DFT results

corundum-type indium sesquioxide, Au replacing In, Au doping level: 25% by LDA (remark: doubtful: the moment doesn't fit the electron count, so bands are partly filled on this k-mesh) → calculated maximum bandgap in the neighbourhood of the Fermi energy 0.700 eV, calculated E_LUMO − E_HOMO 0.000 eV [observed: undoped In2O3 (corundum type, R-3c): band gap 3.0 eV (approximate)]
Li4Cl3Br (Pm-3m), neutral antisite Cl on the Br sublattice, 32-site supercell by r²SCAN → calculated maximum bandgap in the neighbourhood of the Fermi energy 6.819 eV, calculated E_LUMO − E_HOMO 6.819 eV
Sn2SrTe3(010) surface (C2/m), 6.8 Å thick film by N12 → surface formation energy 0.49 J/m^2
Mo3V5 (P4/mmm) by r²SCAN → unit-cell parameter a 3.043 Å, lattice parameter c 12.13 Å
Pb4S2SeTe (P-1), As replacing Te, site fraction 1/4 by PET-MAD-S 1.6 (machine-learned potential) → ΔE_sub 0.82 eV
PdHfSi(010) surface (P21/m), 5.8 Å thick film by rev-vdW-DF2 → work function Φ 4.56 eV
IrWHf2O8 (Cmm2) by MACE-MPA-0 (machine-learned potential) → polycrystalline shear modulus in the Voigt-Reuss-Hill approximation 67.34 GPa, modulus of elasticity (Hill average) 182.9 GPa, Poisson's ratio (Voigt–Reuss–Hill average) 0.358, aggregate compressional wave velocity V_P 5.587 km/s, polycrystalline shear wave velocity 2.626 km/s, Debye temperature from elastic constants 382.2 K
rubidium, thin film exposing the (001) face, ca. 11 Å thick, outermost rubidium exchanged for cesium by HSE → calculated band-gap energy 0.00 eV